r²SCAN+SOC run on matlockite-type praseodymium oxychloride, valence-band holes finished: thermoelectric power at 300 K and a carrier density of 1e+18 cm⁻³ = 786 uV/K, thermoelectric power at 300 K and a carrier density of 1e+19 cm⁻³ = 588 uV/K, thermoelectric power at 300 K and a carrier density of 1e+20 cm⁻³ = 392 uV/K, thermoelectric power at 300 K and a carrier density of 1e+21 cm⁻³ = 201 uV/K
r²SCAN+SOC run on Sr2PdO3 (space group Immm), holes (remark: The undoped crystal's own electrons and holes change the coefficient by 10 μV/K or more up to 10¹⁹ per cm³ at 600 K and up to 10²⁰ at 900 K, and the second set's often at heavier doping and lower temperature too. Those values, of which some even have their sign reversed, hang on the gap, and on giving electrons and holes the same relaxation time. r2SCAN usually makes a gap too narrow. HSE06 gives these bands a gap of 2.03 eV) finished: thermoelectric power at 300 K and a carrier density of 1e+18 cm⁻³ = 728 uV/K, thermoelectric power at 300 K and a carrier density of 1e+19 cm⁻³ = 530 uV/K, thermoelectric power at 300 K and a carrier density of 1e+20 cm⁻³ = 333 uV/K, thermoelectric power at 300 K and a carrier density of 1e+21 cm⁻³ = 143 uV/K
r²SCAN+SOC run on CaTiWO6 (space group P-31c), electrons (remark: The electrons are so heavy that they may hop rather than move in bands, which the calculation assumes) finished: thermoelectric power at 300 K and a carrier density of 1e+18 cm⁻³ = -826 uV/K, thermoelectric power at 300 K and a carrier density of 1e+19 cm⁻³ = -628 uV/K, thermoelectric power at 300 K and a carrier density of 1e+20 cm⁻³ = -430 uV/K, thermoelectric power at 300 K and a carrier density of 1e+21 cm⁻³ = -242 uV/K
HSE06+SOC run on ScWN₃ (space group R3c), free carriers (electrons) finished: thermoelectric power at 300 K and a carrier density of 1e+18 cm⁻³ = -534 uV/K, thermoelectric power at 300 K and a carrier density of 1e+19 cm⁻³ = -338 uV/K, thermoelectric power at 300 K and a carrier density of 1e+20 cm⁻³ = -155 uV/K, thermoelectric power at 300 K and a carrier density of 1e+21 cm⁻³ = -54 uV/K
HSE06+SOC run on La₂YSbO₇ (space group Imma), valence-band holes finished: thermoelectric power at 300 K and a carrier density of 1e+18 cm⁻³ = 556 uV/K, thermoelectric power at 300 K and a carrier density of 1e+19 cm⁻³ = 359 uV/K, thermoelectric power at 300 K and a carrier density of 1e+20 cm⁻³ = 176 uV/K, thermoelectric power at 300 K and a carrier density of 1e+21 cm⁻³ = 48 uV/K
HSE06+SOC run on AgNO3 (space group Pbca), electrons finished: thermoelectric power at 300 K and a carrier density of 1e+18 cm⁻³ = -534 uV/K, thermoelectric power at 300 K and a carrier density of 1e+19 cm⁻³ = -338 uV/K, thermoelectric power at 300 K and a carrier density of 1e+20 cm⁻³ = -157 uV/K, thermoelectric power at 300 K and a carrier density of 1e+21 cm⁻³ = -49 uV/K
r²SCAN+SOC run on santite (KB₅O₆(OH)₄·2H₂O), valence-band holes (remark: The holes are so heavy that they may hop rather than move in bands, which the calculation assumes) finished: thermoelectric power at 300 K and a carrier density of 1e+18 cm⁻³ = 712 uV/K, thermoelectric power at 300 K and a carrier density of 1e+19 cm⁻³ = 514 uV/K, thermoelectric power at 300 K and a carrier density of 1e+20 cm⁻³ = 316 uV/K, thermoelectric power at 300 K and a carrier density of 1e+21 cm⁻³ = 124 uV/K
r²SCAN+SOC run on RbF·H2O (space group Pnma), electrons finished: thermoelectric power at 300 K and a carrier density of 1e+18 cm⁻³ = -406 uV/K, thermoelectric power at 300 K and a carrier density of 1e+19 cm⁻³ = -215 uV/K, thermoelectric power at 300 K and a carrier density of 1e+20 cm⁻³ = -69 uV/K
r²SCAN+SOC run on Mg₂HfO₄ (space group C2/m), valence-band holes finished: thermoelectric power at 300 K and a carrier density of 1e+18 cm⁻³ = 556 uV/K, thermoelectric power at 300 K and a carrier density of 1e+19 cm⁻³ = 360 uV/K, thermoelectric power at 300 K and a carrier density of 1e+20 cm⁻³ = 177 uV/K, thermoelectric power at 300 K and a carrier density of 1e+21 cm⁻³ = 74 uV/K
r²SCAN+SOC run on grumiplucite (Bi2HgS4) (space group C2/m), holes (remark: The undoped crystal's own electrons and holes change the coefficient by 10 μV/K or more up to 10¹⁸ per cm³ at 900 K, and the second set's often at heavier doping and lower temperature too. Those values hang on the gap, and on giving electrons and holes the same relaxation time. r2SCAN usually makes a gap too narrow. HSE06 gives these bands a gap of 1.35 eV) finished: thermoelectric power at 300 K and a carrier density of 1e+18 cm⁻³ = 455 uV/K, thermoelectric power at 300 K and a carrier density of 1e+19 cm⁻³ = 265 uV/K, thermoelectric power at 300 K and a carrier density of 1e+20 cm⁻³ = 125 uV/K, thermoelectric power at 300 K and a carrier density of 1e+21 cm⁻³ = 83 uV/K
HSE06+SOC run on AgAlGe2O6 (space group C2/c), holes finished: thermoelectric power at 300 K and a carrier density of 1e+18 cm⁻³ = 651 uV/K, thermoelectric power at 300 K and a carrier density of 1e+19 cm⁻³ = 453 uV/K, thermoelectric power at 300 K and a carrier density of 1e+20 cm⁻³ = 259 uV/K, thermoelectric power at 300 K and a carrier density of 1e+21 cm⁻³ = 89 uV/K
r²SCAN+SOC run on Er₂MgGe₂ (space group P4/mbm), free carriers (electrons) (remark: The undoped crystal's own electrons and holes change the coefficient by 10 μV/K or more up to 10²¹ per cm³ at 300 K, up to 10²¹ at 600 K and up to 10²¹ at 900 K, and the second set's often at heavier doping and lower temperature too. Those values, of which some even have their sign reversed, hang on the overlap, and on giving electrons and holes the same relaxation time. r2SCAN can close a real gap. In the DFT code and without spin-orbit coupling, HSE06 gives these bands no gap) finished: thermoelectric power at 300 K and a carrier density of 1e+18 cm⁻³ = 2 uV/K, thermoelectric power at 300 K and a carrier density of 1e+19 cm⁻³ = 2 uV/K, thermoelectric power at 300 K and a carrier density of 1e+20 cm⁻³ = 2 uV/K, thermoelectric power at 300 K and a carrier density of 1e+21 cm⁻³ = 3 uV/K
r²SCAN+SOC run on Li₆Nb₂O₇ (space group P1̄), free carriers (electrons) (remark: The undoped crystal's own electrons and holes change the coefficient by 10 μV/K or more up to 10¹⁹ per cm³ at 600 K and up to 10²⁰ at 900 K, and the second set's often at heavier doping and lower temperature too. Those values, of which some even have their sign reversed, hang on the gap, and on giving electrons and holes the same relaxation time. r2SCAN usually makes a gap too narrow. HSE06 gives these bands a gap of 1.28 eV) finished: thermoelectric power at 300 K and a carrier density of 1e+18 cm⁻³ = -499 uV/K, thermoelectric power at 300 K and a carrier density of 1e+19 cm⁻³ = -304 uV/K, thermoelectric power at 300 K and a carrier density of 1e+20 cm⁻³ = -130 uV/K, thermoelectric power at 300 K and a carrier density of 1e+21 cm⁻³ = -46 uV/K
HSE06+SOC run on C₂H₆KN₄O₄P (space group Fdd2), free carriers (electrons) (remark: The electrons are so heavy that they may hop rather than move in bands, which the calculation assumes) finished: thermoelectric power at 300 K and a carrier density of 1e+18 cm⁻³ = -787 uV/K, thermoelectric power at 300 K and a carrier density of 1e+19 cm⁻³ = -588 uV/K, thermoelectric power at 300 K and a carrier density of 1e+20 cm⁻³ = -390 uV/K, thermoelectric power at 300 K and a carrier density of 1e+21 cm⁻³ = -189 uV/K
HSE06+SOC run on tantala (space group Pmmn), valence-band holes finished: thermoelectric power at 300 K and a carrier density of 1e+18 cm⁻³ = 662 uV/K, thermoelectric power at 300 K and a carrier density of 1e+19 cm⁻³ = 464 uV/K, thermoelectric power at 300 K and a carrier density of 1e+20 cm⁻³ = 266 uV/K, thermoelectric power at 300 K and a carrier density of 1e+21 cm⁻³ = 97 uV/K
r²SCAN+SOC run on LaScO₂S (space group P4mm), valence-band holes finished: thermoelectric power at 300 K and a carrier density of 1e+18 cm⁻³ = 521 uV/K, thermoelectric power at 300 K and a carrier density of 1e+19 cm⁻³ = 326 uV/K, thermoelectric power at 300 K and a carrier density of 1e+20 cm⁻³ = 157 uV/K, thermoelectric power at 300 K and a carrier density of 1e+21 cm⁻³ = 70 uV/K